Computed values

[r2SCAN+rVV10] ScUS₄ (No. 12): U–S nearest-neighbor distance = 2.56 Å, Sc–S nearest-neighbor distance = 2.58 Å